Relaxed structures from a DFT study of C2H6 adsorbed on chlorinated rutile TiO2(110), with 2.6 terminal Cl and 2.6 bridging Cl per nm²

They can include metastable forms and reference structures, such as a clean host or a free molecule. Learned potentials proposed many of the starting structures, and made any amorphous part.

A slab (C2Cl6H18O75Ti36), relaxed in r2SCAN+rVV10 with the first 54 atoms held:
137
Lattice="10.9719 0 0 3.3121 10.4601 0 0 0 32" pbc="T T F"
H 0.694 0.504 5
H 3.074 2.247 5
H 5.455 3.991 5
H 7.835 5.734 5
H 10.216 7.477 5
H 12.597 9.221 5
H 6.2 1.511 5.433
O 2.484 1.582 5.391
O 4.865 3.325 5.391
H 8.581 3.255 5.433
H 10.962 4.998 5.433
O 7.245 5.068 5.391
H 2.371 6.741 5.433
O 9.626 6.812 5.391
H 4.751 8.485 5.433
O 12.007 8.555 5.391
H 7.132 10.228 5.433
O 3.415 10.299 5.391
O 6.676 0.872 6.001
O 9.057 2.615 6.001
O 11.438 4.358 6.001
O 2.846 6.102 6.001
O 5.227 7.845 6.001
O 7.608 9.588 6.001
Ti 0 0 7.27
Ti 5.486 0 7.27
O 9.032 0.152 7.27
O 4.321 1.591 7.27
Ti 2.381 1.743 7.27
Ti 7.867 1.743 7.27
O 11.413 1.895 7.27
O 6.701 3.335 7.27
Ti 4.761 3.487 7.27
Ti 10.247 3.487 7.27
O 2.821 3.639 7.27
O 9.082 5.078 7.27
Ti 1.656 5.23 7.27
Ti 7.142 5.23 7.27
O 5.202 5.382 7.27
O 11.463 6.821 7.27
Ti 4.037 6.973 7.27
Ti 9.523 6.973 7.27
O 7.583 7.125 7.27
O 2.871 8.565 7.27
Ti 6.417 8.717 7.27
Ti 11.903 8.717 7.27
O 9.963 8.869 7.27
O 5.252 10.308 7.27
O 6.676 0.872 8.538
O 9.057 2.615 8.538
O 11.438 4.358 8.538
O 2.846 6.102 8.538
O 5.227 7.845 8.538
O 7.608 9.588 8.538
O 0.03 0.001 9.269
O 2.415 1.743 9.302
O 4.763 3.456 9.295
O 7.164 5.218 9.276
O 9.548 6.97 9.287
O 11.91 8.704 9.277
Ti 5.909 4.31 10.444
Ti 13.11 9.575 10.367
O 8.629 0.709 10.53
Ti 1.295 0.924 10.497
O 10.999 2.452 10.538
O 7.138 2.751 10.545
O 2.418 4.203 10.543
O 9.504 4.489 10.542
O 4.801 5.947 10.526
Ti 8.363 6.116 10.483
O 11.895 6.247 10.533
O 7.181 7.688 10.531
O 3.299 7.993 10.531
O 9.566 9.437 10.544
Ti 7.612 9.588 10.531
O 5.688 9.731 10.541
Ti 6.696 0.851 10.571
O 4.765 1.009 10.573
Ti 9.072 2.62 10.55
Ti 11.465 4.345 10.594
Ti 2.857 6.097 10.554
Ti 5.237 7.832 10.649
Ti 10.671 7.78 10.61
Ti 3.6 2.621 10.731
O 2.383 1.72 11.847
O 4.802 3.5 11.835
O 7.167 5.218 11.773
O 9.534 6.961 11.813
O 11.926 8.72 11.811
O 14.277 10.444 11.779
O 11.463 4.365 12.502
O 2.854 6.099 12.496
O 5.234 7.84 12.541
O 7.611 9.567 12.509
O 6.716 0.872 12.581
O 9.066 2.589 12.567
Ti 7.165 5.226 13.543
Ti 11.902 8.716 13.616
Ti 3.324 10.452 13.551
Ti 7.892 1.754 13.691
O 11.408 1.861 13.828
O 6.751 3.345 13.842
O 9.084 5.079 13.834
O 5.265 5.395 13.789
Ti 3.945 6.894 13.802
O 7.583 7.085 13.835
O 2.871 8.577 13.848
Ti 6.474 8.739 13.818
O 5.217 10.272 13.827
O 9.056 0.139 13.875
O 4.343 1.599 13.874
O 2.854 3.597 13.865
Ti 10.4 3.579 13.857
O 11.478 6.861 13.889
O 9.996 8.861 13.852
Ti 8.691 10.399 13.883
Ti 2.377 1.727 14.044
Ti 4.787 3.509 14.024
Ti 1.699 5.228 13.961
Ti 9.536 6.962 14.063
O 11.477 4.365 15.033
O 2.887 6.084 15.016
O 7.588 9.562 15
Cl 9.101 2.669 15.645
Cl 6.666 0.806 15.658
Cl 5.249 7.807 15.663
H 11.706 9.163 15.954
H 14.147 10.061 16.082
Cl 4.894 3.696 16.231
Cl 2.266 1.61 16.25
Cl 9.457 6.945 16.275
H 12.898 7.851 16.287
C 12.465 8.782 16.656
C 13.516 9.835 16.952
H 9.759 0.313 17.28
H 11.885 8.536 17.546
H 3.236 9.491 17.722

A slab (C2Cl6H18O75Ti36), relaxed in r2SCAN+rVV10 with the first 54 atoms held:
137
Lattice="10.9719 0 0 3.3121 10.4601 0 0 0 32" pbc="T T F"
H 0.694 0.504 5
H 3.074 2.247 5
H 5.455 3.991 5
H 7.835 5.734 5
H 10.216 7.477 5
H 12.597 9.221 5
H 6.2 1.511 5.433
O 2.484 1.582 5.391
O 4.865 3.325 5.391
H 8.581 3.255 5.433
H 10.962 4.998 5.433
O 7.245 5.068 5.391
H 2.371 6.741 5.433
O 9.626 6.812 5.391
H 4.751 8.485 5.433
O 12.007 8.555 5.391
H 7.132 10.228 5.433
O 3.415 10.299 5.391
O 6.676 0.872 6.001
O 9.057 2.615 6.001
O 11.438 4.358 6.001
O 2.846 6.102 6.001
O 5.227 7.845 6.001
O 7.608 9.588 6.001
Ti 0 0 7.27
Ti 5.486 0 7.27
O 9.032 0.152 7.27
O 4.321 1.591 7.27
Ti 2.381 1.743 7.27
Ti 7.867 1.743 7.27
O 11.413 1.895 7.27
O 6.701 3.335 7.27
Ti 4.761 3.487 7.27
Ti 10.247 3.487 7.27
O 2.821 3.639 7.27
O 9.082 5.078 7.27
Ti 1.656 5.23 7.27
Ti 7.142 5.23 7.27
O 5.202 5.382 7.27
O 11.463 6.821 7.27
Ti 4.037 6.973 7.27
Ti 9.523 6.973 7.27
O 7.583 7.125 7.27
O 2.871 8.565 7.27
Ti 6.417 8.717 7.27
Ti 11.903 8.717 7.27
O 9.963 8.869 7.27
O 5.252 10.308 7.27
O 6.676 0.872 8.538
O 9.057 2.615 8.538
O 11.438 4.358 8.538
O 2.846 6.102 8.538
O 5.227 7.845 8.538
O 7.608 9.588 8.538
O 0.03 0.001 9.269
O 2.415 1.743 9.302
O 4.763 3.456 9.295
O 7.164 5.218 9.277
O 9.547 6.971 9.287
O 11.91 8.704 9.277
Ti 5.91 4.31 10.443
Ti 13.111 9.575 10.366
O 8.628 0.709 10.53
Ti 1.293 0.927 10.497
O 10.999 2.453 10.538
O 7.138 2.751 10.545
O 2.417 4.203 10.543
O 9.504 4.489 10.542
O 4.801 5.947 10.526
Ti 8.36 6.119 10.484
O 11.895 6.248 10.533
O 7.181 7.688 10.531
O 3.298 7.993 10.531
O 9.566 9.438 10.544
Ti 7.61 9.592 10.53
O 5.688 9.732 10.541
Ti 6.699 0.848 10.57
O 4.765 1.009 10.573
Ti 9.071 2.623 10.55
Ti 11.464 4.346 10.595
Ti 2.858 6.096 10.554
Ti 5.236 7.832 10.649
Ti 10.671 7.78 10.609
Ti 3.6 2.62 10.731
O 2.383 1.721 11.847
O 4.801 3.5 11.835
O 7.167 5.218 11.773
O 9.534 6.962 11.813
O 11.926 8.721 11.811
O 14.277 10.445 11.78
O 11.463 4.366 12.502
O 2.853 6.099 12.496
O 5.233 7.84 12.542
O 7.611 9.568 12.509
O 6.716 0.872 12.581
O 9.066 2.589 12.567
Ti 7.164 5.227 13.544
Ti 11.901 8.718 13.615
Ti 3.324 10.453 13.551
Ti 7.891 1.755 13.691
O 11.408 1.862 13.829
O 6.75 3.346 13.842
O 9.084 5.079 13.834
O 5.264 5.395 13.789
Ti 3.944 6.896 13.803
O 7.582 7.085 13.835
O 2.87 8.578 13.85
Ti 6.474 8.739 13.819
O 5.217 10.273 13.828
O 9.056 0.139 13.876
O 4.342 1.599 13.873
O 2.854 3.597 13.866
Ti 10.399 3.579 13.857
O 11.478 6.862 13.89
O 9.995 8.862 13.852
Ti 8.691 10.399 13.883
Ti 2.378 1.726 14.046
Ti 4.786 3.511 14.024
Ti 1.698 5.228 13.962
Ti 9.536 6.961 14.062
O 11.477 4.366 15.033
O 2.885 6.085 15.017
O 7.588 9.562 14.999
Cl 9.101 2.669 15.645
Cl 6.665 0.807 15.657
Cl 5.249 7.808 15.664
H 11.712 9.172 15.965
H 14.152 10.065 16.093
Cl 4.893 3.696 16.23
Cl 2.265 1.61 16.252
Cl 9.457 6.945 16.275
H 12.901 7.858 16.302
C 12.469 8.79 16.669
C 13.522 9.841 16.964
H 9.767 0.32 17.292
H 11.888 8.547 17.561
H 3.242 9.498 17.734
